Calculated properties

[HSE] Ag5Cu6Al in Cm, neutral Cu vacancy (V_Cu) (site 5 of 6), periodic cell with 36 atoms: density of states within about 0.4 eV of the Fermi energy = 0.231 states/eV per atom